orthorhombic Ti<sub>3</sub>SiO(130) (Cmcm) by r²SCAN (remark: on (130), next to Ti) -> r2SCAN E<sub>act</sub> for CH<sub>4</sub>_ads dissociation 0.56 eV, activation barrier E<sub>a</sub> for dissociative adsorption of CH<sub>4</sub>(g) calculated with the r2SCAN functional 0.43 eV, r2SCAN dissociative adsorption energy of CH<sub>4</sub> (adjacent fragments) -0.61 eV, E<sub>TS</sub> for CH<sub>4</sub> dissociation in r2SCAN 0.43 eV
Zr3Al3N (Fd-3m), (311) surface by r²SCAN -> surface formation energy 1.86 J/m²